{"formula": "Si(100)-2×1:H, with a single H on every dimer atom", "case": "reaction SiH4 → SiH3* + H* (opening one of the surface's Si-Si bonds), surface cell area 1.18 nm², p = 10 Pa", "xc": "transition-state theory on rev-vdW-DF2//r2SCAN+rVV10", "remark": "this method missed its lab check on sticking probabilities", "activation energy of the reaction from the adsorbed state, from the local Arrhenius slope at 250 °C [eV]": 2.21, "log10 of the first-order rate constant for reaction of the adsorbed species, in s⁻¹, at 250 °C": -9.1, "log10 of the reverse rate constant in s⁻¹ at 250 °C": -8.4, "base-10 logarithm of the reactive sticking coefficient, 250 °C": -22.1}
{"formula": "bare W(110)", "case": "HfCl4 adsorbed on a full inhibitor layer of butanal (bound by butanal → C4H7O* + ½ H2; 4.0 per nm²), less one molecule per cell,, 1.48 nm² cell", "xc": "transition-state theory on rev-vdW-DF2//r2SCAN+rVV10", "remark": "not checked against measurements; with estimated vibrations", "activation energy for molecular desorption from the Arrhenius equation at 250 °C [eV]": 1.91, "base-10 logarithm of the rate constant for desorption of the intact molecule in s⁻¹ at 150 °C": -4.4, "base-10 logarithm of the rate constant for desorption of the intact molecule in s⁻¹ at 250 °C": -0.1, "base-10 logarithm of the rate constant for desorption of the intact molecule in s⁻¹ at 350 °C": 2.9}
{"formula": "hydroxylated monoclinic HfO2(-111), with 2.3 terminal OH and 2.3 bridging OH per nm²", "case": "surface Hf atom (bonded to 7 O, and to F of the adsorbate; 1.9 Å below the adsorbate-free surface's top heavy atom) beside reacted ClF3 (split into ClF2 (on Hf) and F (on Hf)), coverage 0.76 per nm²", "xc": "PBEsol ΔSCF on r2SCAN+rVV10 geometries", "remark": "its lab check passed, but had no case like this; its calibration, in a metal, may not carry over; other products may be lower; less sure for a transition metal in a compound", "Hf 4f7/2 binding energy (referenced to the vacuum level of the adsorbate-free surface, calibrated to one measured line) [eV]": 21.53}
{"formula": "aqueous protolysis reaction [Au(NH3)2(H2O)2]³⁺ ⇄ [Au(NH3)2(OH)(H2O)]²⁺ + H⁺", "xc": "LC-ωPBE-D3(BJ)/SMD//B3LYP-D4 with no outer waters and a literature proton hydration energy", "remark": "the same calculation in ωB97M-V/SMD missed its lab check; the method's mean absolute error on like measurements is 4.1 log units", "pKa (25 °C)": -9.8}
{"formula": "a-SiO2 with 4.1 OH/nm²", "case": "etch step (*O)3Si(OH) + HF(g) + MeOH(g) → (*O)3SiF + CH3OH(g) + H2O(g) (HF replacing OH, with MeOH as the proton's relay), one Si at the site coordinated before the step to O at 1.59, 1.61, 1.64 and 1.65 Å, 1.45 nm² simulation cell", "xc": "RPBE//r2SCAN+rVV10", "remark": "r2SCAN+rVV10 missed its lab check on barriers; a better way to the gas may need less; one patch of a glass that a learned potential made; one site of one small amorphous model; the surface is metastable, as it has a lower form", "overall barrier height with desorption, max(Ej − Ei) for state j after state i [eV]": 1.35}
{"formula": "reaction Ru(dmbd)(CO)3* → Ru(CH3C(CH)C(CH2)CH3)(CO)3* + H* on Ru(0001) precovered with 0.6 dmbd per nm²", "case": "1.59 nm² cell, dmbd: 2,3-dimethylbutadiene", "xc": "r2SCAN+rVV10//rev-vdW-DF2", "remark": "the same calculation in rev-vdW-DF2 missed its lab check on clean surfaces' barriers; DFT didn't follow the whole path", "TS energy vs. gas-phase reactant [eV]": -4.44, "transition-state destabilization relative to the clean surface, both energies referenced to the gas (positive = less stable) [eV]": -0.22}
{"formula": "isolated Cu adatom on Ta(110) under 3% biaxial compressive strain", "xc": "RPBE", "remark": "the same calculation in r2SCAN+rVV10 missed its lab check on metal adatoms", "energy of adsorption from the free atom (negative for stable adsorption) [eV]": -3.306}
{"formula": "gaseous ZnH(vinyl)", "case": "name: hydrido(vinyl)zinc", "xc": "binary-encounter-Bethe (BEB) theory on Hartree-Fock orbitals with an ωB97M-V threshold", "remark": "not checked against measurements", "⟨σ_ion v⟩ for Maxwellian electrons at kT_e = 2 eV [m³/s]": 2.5e-16, "⟨σ_ion v⟩ for Maxwellian electrons at kT_e = 3 eV [m³/s]": 1.9e-15, "⟨σ_ion v⟩ for Maxwellian electrons at kT_e = 5 eV [m³/s]": 1.2e-14, "⟨σ_ion v⟩ for Maxwellian electrons at kT_e = 10 eV [m³/s]": 5.8e-14}
{"formula": "W_2 cluster on the clean Ta-terminated θ-TaN(0001) surface", "case": "most stable configuration found, no reaction with the surface", "xc": "GGA-PBEsol", "remark": "the same calculation in r2SCAN+rVV10 missed its lab check", "−E_form per atom of the adsorbed cluster, relative to isolated adatoms (positive = stable) [eV]": 0.50, "energy to remove one atom from the cluster as an isolated adatom [eV]": 1.01, "ΔE per atom relative to bulk metal [eV]": 1.47, "per-atom atomisation energy of the adsorbed cluster into gas-phase atoms, leaving the clean slab [eV]": 7.67}
{"formula": "4H-silicon carbide", "case": "(C(i) + Si(C)) complex, 4H polytype, charge 0, on the C site with 4 Si at 1.89 Å, atom: C with 1 C at 1.49 Å and 3 Si at 1.77 to 1.86 Å, part of the defect", "xc": "r2SCAN ΔSCF", "remark": "such values missed their lab check", "initial-state contribution to the C 1s core-level shift relative to the average over C sites in the perfect crystal [eV]": -0.24}
{"formula": "elementary step CH3NH2* + * → CH3NH* + H* on Mo(111)", "xc": "harmonic transition-state theory on optB88-vdW//rev-vdW-DF2", "remark": "the same calculation in rev-vdW-DF2 missed its lab check on barriers", "log10(k1/s⁻¹), forward step, T = 200 °C": 5.6, "log10(k1/s⁻¹), forward step, T = 300 °C": 6.8, "log10(k1/s⁻¹), forward step, T = 400 °C": 7.6, "log10 of the reverse rate constant in s⁻¹ at 300 °C, per site at unit coverages": 0.1, "log10 of the reactive sticking coefficient at 300 °C": 0.0}
{"formula": "the gas-phase dissociation Mo(NtBu)2H → Mo(NtBu)2 + H", "xc": "B2GP-PLYP-D3(BJ)//ωB97X-D3(BJ)", "remark": "not checked against measurements; a ground state's spin is unsure", "0 K bond dissociation energy [eV]": 3.19}
{"formula": "amorphous phase of InGaZnO4 (3 K/ps quench)", "case": "O atom (bonded to 1 Ga and 2 Zn at 1.88 to 1.93 Å), undefected host, quenched structure no. 3", "xc": "HSE06 on r2SCAN geometries", "remark": "such values missed their lab check; a learned potential made the glass", "oxygen-17 quadrupolar coupling C_Q [MHz]": 4.42}
{"formula": "ordered Hf0.5Zr0.5O2", "sg": "Pc", "case": "F(O) center, polar orthorhombic phase, Hf and Zr in alternate (001) planes, charge +1, on the O site with 2 Hf at 2.04 to 2.13 Å and 1 Zr at 2.17 Å, atom: O with 2 Hf at 2.11 to 2.14 Å and 2 Zr at 2.17 to 2.30 Å, 4.2 Å from the defect", "xc": "HSE06 ΔSCF on r2SCAN geometries", "remark": "such values missed their lab check", "oxygen 1s core-electron binding energy minus its value at the same site in the defect-free lattice [eV]": 0.38, "O 1s binding energy minus its site-averaged value in the defect-free lattice [eV]": 0.61}
{"formula": "amorphous HfSiO4 network", "case": "reaction Hf-O + H2O → Hf-OH + H-O of one molecule with one Hf-O bond, at a 1.98 Å scissile bond chosen as representative, where the attacked hafnium has 6 O ligands and the leaving oxygen binds 1 Si and 1 Hf at 134° to the bond", "xc": "PBE0-D3(BJ) on r2SCAN+rVV10 geometries", "remark": "a learned potential made the glass; the attacked bond doesn't fully break", "computed zone-center band gap of the transition-state supercell [eV]": 6.52, "computed Γ–Γ gap of the periodic cell in the product configuration [eV]": 6.56}
{"formula": "Si⁺ + NC4H8 + 2e⁻ product channel in the electron ionization of gas-phase Si(NC4H8)", "case": "ligand: pyrrolidino", "xc": "ωB97M-V//ωB97X-D3(BJ)", "remark": "not checked against measurements", "thermochemical onset at 0 K [eV]": 11.78}
{"formula": "bare Cu2O(111)", "case": "reaction Cu(acac)* + H* (on O) → Cu vacancy holding 1 H + Cu(acac)(g) at a top Cu atom (originally bonded to 1 O), 1.24 nm² cell", "xc": "r2SCAN+rVV10", "remark": "not checked against measurements; its electronic state is in doubt", "etch product desorption energy [eV]": 3.18}
{"formula": "the aqueous equilibrium [CoCl2(H2O)4] + Cl⁻ ⇌ [CoCl3(H2O)3]⁻ + H2O", "xc": "ωB97M-V/C-PCM//B3LYP-D4 with no outer waters", "remark": "the same calculation in ωB97M-V/SMD missed its lab check", "log stability constant (log₁₀ K) at 25 °C": 2.2}
{"formula": "gaseous tris(methylcyclopentadienyl)yttrium (Y(MeCp)3)", "case": "C atom (bonded to 3 C and Y; one of 3 alike), isolated, in vacuum", "xc": "r2SCAN ΔSCF on r2SCAN+rVV10 geometries", "remark": "its lab check passed, but lacked some of these elements", "EB(C 1s) (E_vac = 0, calibrated to one experimental line) [eV]": 289.73, "C 1s CLS relative to C coordinated to 4 H in an isolated CH4 molecule [eV]": -1.11, "initial-state contribution to the C 1s core-level shift relative to C bonded to 4 H in gas-phase CH4 [eV]": 0.70, "final-state contribution to the C 1s core-level shift relative to C bonded to 4 H in gas-phase CH4 [eV]": -1.81}
{"formula": "amorphous Ga2O3", "case": "Ga atom (bonded to 4 O; to 5 O without the defect; 3.61 Å from the defect) at an O vacancy holding one H (charge -1; as H on metal; the missing O was bonded to 3 Ga; nearest metals Ga at 1.1 Å, Ga at 1.6 Å, Ga at 2.5 Å, Ga at 3.1 Å and Ga at 3.4 Å)", "xc": "LAK on r2SCAN geometries", "remark": "such values missed their lab check; a learned potential made the glass; metals trap two of the electrons, and in HSE06 such forms are almost never as stable as charge +1", "⁷¹Ga quadrupole coupling C_Q (eQV_zz/h) [MHz]": 11.3}
{"formula": "one In atom on suspended single-layer 1H-WSe2 with two adjacent Se2 double vacancies, each an empty column", "xc": "rev-vdW-DF2 on r2SCAN+rVV10 geometries", "remark": "not checked against measurements; the highest hop lies on one face, not in the crossing; leaving the opening costs more", "permeation barrier across the sheet, referenced to the landing site [eV]": 1.23}
{"formula": "fluorosilicate glass (SiOF) with 7% F (modelled as Si36F8O68)", "case": "one N2 molecule, at one cell's bottleneck, in a ring of 11 Si and 11 O atoms, centred 2.09 Å from the nearest atom of the undisturbed glass, closest contact N to O 2.66 Å", "xc": "rev-vdW-DF2 on r2SCAN+rVV10 geometries", "remark": "not checked against measurements; the glass is a bond-switching model", "energy barrier for permeation from the gas phase to the highest saddle point on the most favourable path through the glass [eV]": 0.62, "overall diffusion barrier along the optimal minimum-energy path (MEP) through the glass, referenced to the lowest-energy site [eV]": 0.85}
{"formula": "zinc sulfide", "sg": "F-43m", "case": "(111)-oriented surface, 18.7 Å slab cleaved between layers 2.34 Å apart to expose Zn and S on opposite faces, positions optimized in the 1×1 cell, uppermost zinc atom of the zinc face", "xc": "r2SCAN meta-GGA", "remark": "may depend on the slab's thickness", "out-of-plane displacement Δz from the bulk site (positive outward) [angstrom]": -0.08, "magnitude of the lateral shift from the unrelaxed bulk position [angstrom]": 0.00, "Bader charge [e]": 0.77, "shortest Zn-S interatomic distance [angstrom]": 2.277}
{"formula": "polar orthorhombic (Pca21) ZrO2 with Sc on 12.5% of the cation sites and Ta on 12.5% of the cation sites", "case": "stress-free, one quasi-random Zr24Sc4Ta4O64 cell, single domain, axis 1 the long one and 3 along the polarization as counted from fluorite", "xc": "r2SCAN meta-GGA", "remark": "not checked against measurements", "elastic tensor component C44 [GPa]": 84, "elastic tensor component C55 [GPa]": 79, "elastic tensor component C66 [GPa]": 118}